compound	symmetry	system	functional	remark	result
CuAgCl8	C2	-	r2SCAN+rVV10	-	DOS near EF (about ±0.4 eV) 0.432 states/eV per atom
V3Te	Pm-3n	Ta substituting for vanadium, site fraction 1/24	SevenNet-0 (machine-learned potential)	-	energy of substitution 0.19 eV
K2NiO2	-	slab model of the (110) surface, thickness ≈ 11 Å, Fe substituted for the outermost Ni	PBEsol+SOC	-	magnetic moment per atom 0.60 μB/atom
ZrMoHfTaC2N2	C2/m	-	r2SCAN	-	DOS near EF (about ±0.4 eV) 0.315 states/eV per atom
MgCu8In3	P3m1	neutral vacant In site (next to 12 Cu, 3 In and 1 Mg), 36 atoms per supercell, pure elements as reference	r2SCAN	-	formation energy 1.28 eV
TaMoS2Se2	P2/m	2D form, 1-layer	HSEsol	-	DOS near EF (about ±0.2 eV) 0.304 states/eV per atom
K2NbSnO6	Fm-3m	neutral Nb vacancy, 40-atom cell	HSEsol	-	DOS near EF (about ±0.4 eV) 0.601 states/eV per atom
KTaO3	Cmmm	neutral O vacancy (site 3 of 3), 30-atom cell	r2SCAN	doubtful: the moment doesn't fit the electron count, so bands are partly filled on this k-mesh	total spin moment ms of the cell 1.502 Bohr magnetons; largest single-site spin moment (m_max) 0.096 Bohr magnetons
MoNi5	F-43m	Re substituting for Mo, site fraction 1/4	PBEsol	-	DOS near EF (about ±0.4 eV) 1.071 states/eV per atom
YTi2Ga2	I4/mmm	-	PET-OMat-S (machine-learned potential)	-	G_VRH 31.17 GPa; Young's modulus E in the Hill approximation 82.72 GPa; C11 91.04 GPa; C12 73.28 GPa; C13 60.03 GPa; C33 162.2 GPa
Zr3RhNiAuZn3	P3	neutral Au-on-Zn antisite, 27-atom cell	r2SCAN	-	average outward displacement of the defect's nearest neighbors 0.041 angstrom; displacement d_max of the most displaced host atom 0.141 angstrom
Y2Au2Sn	P42/mnm	(100) surface, 11.7 Å film	HSE06	-	work function 3.40 eV
Gd6BiO12	R-3	neutral vacant O site (next to 1 Bi), simulation box of 38 atoms	PBEsol	-	DOS near EF (about ±0.4 eV) 0.035 states/eV per atom; spin polarization near the Fermi level 70.96 %; total spin moment ms of the cell 84 Bohr magnetons; largest single-site spin moment (m_max) 6.854 Bohr magnetons
RaCd2P2	P-3m1	(11-20) surface, 11.0 Å film	HSE06	-	average nearest-neighbor distance 2.754 angstrom; geometric slab thickness excluding atomic radii 9.139 angstrom; minimum atomic pair distance r_min 2.588 angstrom
Sc2SiSe	Cmcm	(001) surface, 7.4 Å film	PBEsol	doubtful: the average over energy may be far from the value at the Fermi level itself, and can even change the other way	DOS near EF (about ±0.2 eV) 0.690 states/eV per atom
LiCa2AgCl6	R3	neutral Ca vacancy (site 2 of 2), 30-atom cell	HSE06	-	theoretical largest gap near EF 3.684 eV; theoretical energy gap between occupied and unoccupied states 0.530 eV; largest single-site spin moment (m_max) 0.391 Bohr magnetons